First-principles data

| crystal | space group | case | functional | result |
|---|---|---|---|---|
| CaSc2O4 | Pnma | at 20 GPa | DFT-r2SCAN | longest distance from O to its first shell of neighbours 2.368 Å; change in volume -10.36 % |
| monoclinic Ga₂Sb₂Se₃Te₃ | P2/m, No. 10 | - | HSE06+D3(BJ) | formation energy -0.25 eV per atom |
| orthorhombic WAlS₄ | Cmmm, No. 65 | - | DFT-r2SCAN | volume 19.0 Å³ per atom |
| hexagonal Ti₄Al₃ | P6/mmm, No. 191 | +2% strain along [112̄0], no Poisson relaxation | DFT-r2SCAN | density of states within about 0.2 eV of the Fermi level 0.545 states/eV per atom; energy relative to the unstrained cell 5.307 meV/atom; uniaxial stress, positive in tension 5.098 GPa |